Simulation summary

- ZrSiO4 glass, As_Si, site-averaged: HSE06 (remark: this method failed its lab check; a learned potential made the glass) effective correlation energy U (charge 0) -1.81 eV